When MoRh4 (I4/m) is calculated with r2SCAN-L, the density of states within about 0.2 eV of the Fermi energy is 1.196 states/eV per atom.

When a BiIn2Ti5(100) slab (I4/mmm) (4.2 Å slab) is calculated with PBEsol+DMFT, the largest long-lived d-shell local moment in the paramagnetic state is 0.462 Bohr magnetons, the largest instantaneous d-shell magnetic moment is 1.748 Bohr magnetons and the effective mass enhancement is 1.452.

When an Ir2Rh(101) slab (I4/mmm) (10.5 Å slab) is calculated with SevenNet-0 (machine-learned potential), the E_surf is 2.3 J m-2.

When NbSe4 (C2/c) is calculated with MVS, the density of states within about 0.4 eV of the Fermi energy is 0.235 states/eV per atom.

We ran HISS on a CuGa6Pd5(010) slab (Cmmm) (6.5 Å slab) (remark: doubtful: it includes the strain energy of another functional's geometry) and found that its E_surf is 1.0 J m-2.

When a Ga dopant on a Zn site in CuPt2Zn (P4/mmm) (sublattice concentration 1/8) is calculated with r2SCAN (remark: doubtful: the average over energy may be far from the value at the Fermi level itself, and can even change the other way), the density of states within about 0.4 eV of the Fermi energy is 0.473 states/eV per atom.

When Al3As4In2P (Cm) is calculated with HSE06, the closest atom–atom distance is 2.380 angstrom.

We ran r2SCAN on Ni substituting for Mg in zinc-blende MgSe (F-43m) (1 in 27) and found that its a-axis lattice constant is 5.931 angstrom, its doped-site bond distance d_avg, averaged over the 4 nearest neighbours is 2.434 angstrom and its relative change in volume per atom is -0.795 %.

We ran HSE06 on the (100) surface of Ra2TeF2 (I4/mmm) (8.9 Å film) and found that its ionization potential is 2.6 eV.

We ran MS-PBEl on a Mg dopant on an Ag site in AgPt6W (P4/mmm) (sublattice concentration 1/4) (remark: doubtful: it includes the strain energy of another functional's geometry) and found that its ΔE_sub is -2.4 eV.

We ran HSE06 on a Hg5S2Se2Te(100) slab (I-4m2) (6.5 Å slab) and found that its E_vac − E_CBM is 4.3 eV.

When a neutral Ga monovacancy (site 3 of 3) in Ga4N3P (Pmn21) (32-atom supercell) is calculated with DSH, the calculated energy of the lowest unoccupied state relative to the highest occupied state is 1.470 eV, the M_tot per cell is 3 Bohr magnetons and the maximum local spin moment is 0.678 Bohr magnetons.

When an ordered In1.5Al0.5O3(11-20) slab (P-6m2) (5.1 Å slab) is calculated with LDA, the calculated energy band gap is 1.0 eV.

We ran HISS on a RhSn4(001) slab (I41/acd) (17.4 Å slab) and found that its calculated energy band gap is 0.0 eV.

We ran r2SCAN+D3(BJ)-ATM on Sr substituting for Ac in AcScO3 (Imma) (1 in 8) and found that its ΔE_sub is 3.9 eV.

We ran r2SCAN+D3(BJ)-ATM on a neutral O monovacancy (next to 5 Mg and 1 V) in CaMg6O8V (P4/mmm) (32-atom supercell, referenced to the pure elements) and found that its defect formation energy is 6.9 eV.